rhombohedral SrCu2Ga (space group R-3m, no. 166)
functional: DFT (r2SCAN)
Cu quadrupolar coupling constant CQ (absolute value): 34.0 MHz
max. NQR freq. (Cu): 17.0 MHz
principal EFG component Vzz at the Ga site: 9.29 ×10²¹ V/m²
Ga quadrupolar asymmetry parameter ηQ: 0.00
Ga quadrupolar coupling constant CQ (absolute value): 38.4 MHz
max. NQR freq. (Ga): 19.2 MHz

monoclinic C9H4ClNO4 (space group P21/c, no. 14)
functional: r2SCAN+rVV10
mean Bader basin volume V_Bader of C: 9.3 Å³
mean Bader basin volume V_Bader of H: 6.6 Å³
mean Bader basin volume V_Bader of O: 16.4 Å³
mean Bader basin volume V_Bader of N: 7.0 Å³
mean Bader basin volume V_Bader of Cl: 27.5 Å³

monoclinic BaPrTcN4 (space group P21/m, no. 11)
functional: r2SCAN shifted to the HSE06 gap
n(0): 2.47
high-frequency dielectric constant ε∞: 6.10
589 nm refractive index: 2.63
optical birefringence (λ → ∞): 0.123
birefringence Δn at 589 nm: 0.139
lowest photon energy with direct absorption coefficient α_dir ≥ 1 μm⁻¹: 2.97 eV

orthorhombic RbPtPb2 (space group Cmcm, no. 63)
functional: DFT (r2SCAN)
reflection dip wavelength λ_dip: 400 nm
dip reflectance: 40 %

cubic Mo3FeNiN (space group P213, no. 198)
functional: DFT (r2SCAN)
shear modulus of elasticity: 117 GPa
modulus of elasticity in tension: 307 GPa
Poisson's ratio: 0.31
mass density: 9.33 g/cm3
modulus of hydrostatic compression: 270 GPa
universal anisotropy index (5G_V/GR + KV/KR − 6): 0.28

ZrIrP (space group P-62m)
functional: DFT (r2SCAN)
E_f: -1.19 eV per atom

triclinic C6H2O2N2Cl2 (space group P-1, no. 2)
functional: r2SCAN+rVV10
calculated energy band gap: 1.85 eV

monoclinic Cu2NiO2 (space group C2/c, no. 15)
functional: r2SCAN+U
energy above the ground-state hull: 168 meV/atom
mass density: 5.77 g/cm3

hexagonal CaNbB4 (space group P6/mmm, no. 191)
functional: DFT (r2SCAN)
remark: metallic, and in good metals electrons carry most of the heat
electron thermal conductivity ke at 300 K (WF law): 36 W m⁻¹ K⁻¹
ratio of bulk to shear moduli (K/G): 1.01
longitudinal wave velocity: 9.79 km/s
transverse acoustic velocity: 6.39 km/s
mean sound velocity vm: 7.01 km/s
θD: 954 K
minimum lattice thermal conductivity κ_min: 2.6 W m⁻¹ K⁻¹

hexagonal Pt9Cu3B5 (space group P-62m, no. 189)
functional: DFT (r2SCAN)
principal EFG component Vzz at the Cu site: -1.59 ×10²¹ V/m²
Cu quadrupolar asymmetry parameter ηQ: 0.68
Cu quadrupolar coupling constant CQ (absolute value): 8.45 MHz
max. NQR freq. (Cu): 4.54 MHz

orthorhombic PbBi2NpO8 (space group Cmmm, no. 65)
functional: DFT (r2SCAN)
saturation magnetic polarisation Js: 0.036 T
Fermi-level spin polarization: -22 %

full-Heusler Fe2MnGe
functional: DFT (r2SCAN)
cell volume per atom: 12.1 Å3/atom

tetragonal Y2ScCu2 (space group P4/mbm, no. 127)
functional: DFT (r2SCAN)
E_f: -0.14 eV per atom

orthorhombic RhZnIn (space group Cmcm, no. 63)
functional: DFT (r2SCAN)
optical reflectivity R at 450 nm: 37 %
optical reflectivity R at 550 nm: 37 %
optical reflectivity R at 633 nm: 52 %
optical reflectivity R at 650 nm: 54 %

Bi2Cu(SeO3)4 (space group P21/c)
functional: hybrid DFT (HSE06)
calculated energy band gap: 3.86 eV

DyGa3 (space group P63/mmc)
functional: DFT (r2SCAN)
Dy 5d contribution to N(EF) in states per eV per Dy atom: 0.25
Ga 4s contribution to N(EF) in states per eV per Ga atom: 0.039
Ga 4p contribution to N(EF) in states per eV per Ga atom: 0.15

monoclinic BiVSbO6 (space group C2/c, no. 15)
functional: r2SCAN+U
average partial charge on bismuth by Bader partitioning: 2.12 e
average partial charge on vanadium by Bader partitioning: 2.23 e
average partial charge on antimony by Bader partitioning: 3.05 e
average partial charge on oxygen by Bader partitioning: -1.23 e

tetragonal MgV2Ni9 (space group P4/mmm, no. 123)
functional: DFT (r2SCAN)
width of the hyperbolic region: 0.00 eV
average interband ε₂ between 800 and 2500 nm: 57

cubic MgVRuRh (space group F-43m, no. 216)
functional: DFT (r2SCAN)
mean Bader basin volume V_Bader of Mg: 4.7 Å³
mean Bader basin volume V_Bader of V: 9.8 Å³
mean Bader basin volume V_Bader of Ru: 20.3 Å³
mean Bader basin volume V_Bader of Rh: 20.3 Å³

cubic Mg3Ni2Ga (space group Fd-3m, no. 227)
functional: DFT (r2SCAN)
bulk modulus B0: 87 GPa

monoclinic neodymium pentaphosphate (space group P21/c, no. 14)
functional: DFT (r2SCAN)
density-of-states mass of conduction electrons: 0.57 m_e
conduction band effective density of states Nc at 300 K: 1.1e+19 cm⁻³
ΔE to next CB: 0.33 eV
hole effective mass mp*: 26 m_e
density of states effective mass of holes: 11 m_e
effective density of states in the valence band at 300 K: 9.7e+20 cm⁻³

orthorhombic Sr3Ca13 (space group Amm2, no. 38)
functional: DFT (r2SCAN)
E_f: -0.01 eV per atom

orthorhombic Ba3Zn8 (space group Immm, no. 71)
functional: DFT (r2SCAN)
real permittivity ε′ at 633 nm: -11
ε2 at 633 nm: 12

tetragonal Ag5AlCl8 (space group I-4m2, no. 119)
functional: r2SCAN+rVV10
average partial charge on silver by Bader partitioning: 0.55 e
average partial charge on aluminum by Bader partitioning: 2.46 e
average partial charge on chlorine by Bader partitioning: -0.65 e

orthorhombic Ta6W5Ir (space group Immm, no. 71)
functional: DFT (r2SCAN)
bulk modulus B0: 267 GPa

tetragonal ditantalum boride (space group I4/mcm, no. 140)
functional: DFT (r2SCAN)
average partial charge on tantalum by Bader partitioning: 0.75 e
average partial charge on boron by Bader partitioning: -1.49 e

NiPd12Au6 (space group R-3)
functional: DFT (r2SCAN)
NN Ni–Pd separation: 2.73 angstrom
nearest-neighbour Pd–Pd distance: 2.73 angstrom
NN Pd–Au separation: 2.79 angstrom

tetragonal K2BaTa2O7 (space group I4/mmm, no. 139)
functional: DFT (r2SCAN)
E_f: -2.99 eV per atom

monoclinic ZnFeO(PO4) (space group Cc, no. 9)
functional: r2SCAN+U
number of electrons in occupied 3d states per Zn atom: 9.9
centre of gravity of the occupied Zn 3d states with respect to the top of the valence band: -4.90 eV
number of electrons in occupied 3d states per Fe atom: 5.6
centre of gravity of the occupied Fe 3d states with respect to the top of the valence band: -5.78 eV
number of electrons in occupied 3p states per P atom: 1.0
centre of gravity of the occupied P 3p states with respect to the top of the valence band: -5.80 eV

Sr2YZn6 (space group P6/mmm)
functional: DFT (r2SCAN)
remark: metallic, and in good metals electrons carry most of the heat
ratio of bulk to shear moduli (K/G): 2.57
longitudinal wave velocity: 3.72 km/s
transverse acoustic velocity: 1.88 km/s
mean sound velocity vm: 2.11 km/s
θD: 221 K
minimum lattice thermal conductivity κ_min: 0.51 W m⁻¹ K⁻¹

orthorhombic Ca11ZnSb9 (space group Iba2, no. 45)
functional: r2SCAN+rVV10
principal EFG component Vzz at the Zn site: -1.31 ×10²¹ V/m²
Zn quadrupolar asymmetry parameter ηQ: 0.96
Zn quadrupolar coupling constant CQ (absolute value): 3.86 MHz
max. NQR freq. (Zn): 1.03 MHz

monoclinic IrSiS (space group P21/c, no. 14)
functional: DFT (r2SCAN)
shear modulus of elasticity: 103 GPa
modulus of elasticity in tension: 256 GPa
Poisson's ratio: 0.25
mass density: 8.76 g/cm3
modulus of hydrostatic compression: 168 GPa
universal anisotropy index (5G_V/GR + KV/KR − 6): 0.33